Formula & Case & Method & Remark & Energy of the 5th of 5 peaks in the oxygen K-edge X-ray absorption spectrum [eV] \\
\hline
a-InGaZnO$_{4}$ cooled at a rate of 270 × 10¹² K/s & O atom (neighbours Ga at 1.86 Å (which has 4 O), In at 2.15 Å (6 O), In at 2.35 Å (6 O), In at 2.45 Å (6 O)), pristine structure from quench run 1, 1 eV line broadening, absolute energy scale set by the measured peak of ZnO & r2SCAN with a full core hole & such values missed their lab check; a learned potential made the glass & 546.5 \\